Computed values

| compound | case | method | result |
|---|---|---|---|
| gaseous Hf2(C6H15NSi)2(NMe2)4 (C6H15NSi has SMILES CC[Si]([N-2])(CC)CC) | from the solid, SG P21/c, 2 formula units in the primitive cell, packing transferred from the Ti analogue (hypothetical) | rev-vdW-DF2 | dipole moment magnitude 0.00 D; lowest harmonic frequency ω_min 12 cm-1; mean Hf–N bond distance 2.048 Å; mean bridged Hf-Hf distance 3.041 Å |
| gaseous La(OH)(OEt)2 | name: diethoxo(hydroxo)lanthanum | ωB97M-V without VV10//ωB97X-D3(BJ) | permanent electric dipole moment 2.31 D |
| gaseous W(C11H19N2)2(NtBu)Cl2 (C11H19N2 has SMILES CC(C)(C)c1cc(C(C)(C)C)[n-]n1) | from the crystal with space group P21/c, 4 formula units per primitive cell, hypothetical packing copied from the Mo analogue, an ordered model of a disordered crystal | rev-vdW-DF2 | dipole moment magnitude 5.58 D; mean W–Cl bond distance 2.401 Å; mean W–N bond distance 2.033 Å |
| gaseous Co(acac)I | acac: acetylacetonate | ωB97X-D3(BJ) | magnitude of the dipole moment 6.37 D |
| gaseous Fe3(CO)9S2 | from the crystalline phase in P-1 with Z_prim = 2 | rev-vdW-DF2 | dipole moment magnitude 0.45 D; lowest harmonic frequency ω_min 6 cm-1; mean Fe–C bond distance 1.777 Å; mean Fe–S bond distance 2.240 Å; mean bridged Fe-Fe distance 2.578 Å |
| gaseous In(PH2) | - | ωB97X-D3(BJ) | magnitude of the dipole moment 2.01 D |